half-Heusler NiSnTi / DFT (r2SCAN) / net spin moment 0.00 μ_B/atom
rhombohedral Bi3LuO6 (R-3, No. 148) / DFT (r2SCAN) / E_form -1.86 eV per atom
wurtsalt N2ZnZr / hybrid DFT (HSE06) / calculated band gap Eg 3.22 eV
cubic AgAl5S8 (P4332, No. 212) / r2SCAN+rVV10 / E_form -1.10 eV per atom
junction formed from 60 nm of Si containing 4×10²⁰ P atoms/cm³ over 5×10¹⁸ B atoms/cm³ by a drive-in of 0.001 s at 1250 °C with the interstitial density multiplied by 0.8 / VASP (LDA) / electrical sheet resistance 83.7 Ω/sq / active dopant concentration at zero depth 35.4 10¹⁹ cm⁻³
threefold N beside Nb in HfO2, 5 nm on 3.1 nm of SiO2 / our DFT code (r2SCAN, Freysoldt) / program/erase window 1.98 V / common logarithm of the retention lifetime in seconds 2.94 / common logarithm of the time to erase in seconds -5.89
Ge, doped with 10^20.04 cm⁻³ Ga, grown at 700 °C / HSE with exchange set by host (25% Si, 33% Ge) (remark: an upper limit) / log₁₀ of the charge carried by compensating defects in e per cm³ 12
(001) triclinic P2S5SeZn2 surface (P-1, No. 2) / HSE06, with the vacuum from r2SCAN+rVV10 / HSE06 ionisation potential (IP) 6.48 eV / HSE06 electron affinity 3.39 eV
(103) tetragonal Ce2N2Te surface (I4/mmm, No. 139) / DFT (r2SCAN) / surface energy per unit area 0.76 J/m^2
tetragonal H4N2Zn (I-42d, No. 122) / DFT (r2SCAN) / E_form -0.34 eV per atom; vs experiment: H4N2Zn (I41/acd): formation enthalpy = -0.24 eV/atom (298 K)
trigonal KMo2O8Sc (P-3m1, No. 164) / hybrid DFT (HSE06) / calculated min. direct gap 5.18 eV
cubic AuBa (Pm-3m, No. 221) / DFT (PBE) / calculated density 8.55 g/cm^3 / E_coh 3.18 eV per atom / DOS at EF 0.86 per eV per atom